First-principles data

compound, symmetry, case, theory, remark, result
SiSn, "P3m1, No. 156", -, r2SCAN, -, hole conductivity effective mass (directional harmonic mean) 0.128 m₀
AgAlGeS₄, "I4̄, No. 82", uniaxially strained by +1% along [001], HSE06, doubtful, average electron effective mass 0.82 m₀
Ni₃IrPt₄, "I4/mmm, No. 139", -, PBEsol, -, magnetic moment per atom 0.36 Bohr magnetons per atom
TlAsP₂Se₆, "P2₁, No. 4", in the unit cell of TlAsP₂S₆, HSE06, -, calculated bandgap energy 1.28 eV
Ce₂CoNiN, "P4/mmm, No. 123", -, MACE-MPA-0 (machine-learned potential), without LO-TO splitting, highest Γ-point phonon frequency 619 cm-1
Sn₂Pb₁₃Si, "P3m1, No. 156", -, r2SCAN, -, volume per atom 39.5 Å3/atom
In5AlP5Sb, P3m1, +2% uniaxial strain along [1-100], PBEsol, -, volume per atom 26.1 Å3/atom
YSc₆InN₈, "C2/m, No. 12", -, rSCAN, -, volume per atom 12.0 Å3/atom
Ga₂AlAs₃, "I4̄m2, No. 119", "biaxial ε_∥ = -2.4%, (001) plane", r2SCAN, -, cell parameter a 3.916 Å; lattice parameter c 17.35 Å; mass per unit volume 4.882 g/cm3; mean nearest-neighbour distance 2.433 Å; smallest first-neighbour distance of aluminum 2.434 Å; largest Al–ligand distance in the first coordination shell 2.434 Å
Ba₄ZrTaRu₂O₁₂, "R3̄m, No. 166", "biaxial ε_∥ = +1%, (0001) plane", PBEsol, -, magnetic moment per atom 0.15 Bohr magnetons per atom
BaPbHf₂O₆, "Fm3̄m, No. 225", -, LDA, -, average electron effective mass 0.35 m₀
V₆MoMn, "Cmmm, No. 65", -, r2SCAN, -, DOS within ~0.2 eV of E_F 1.077 states/eV per atom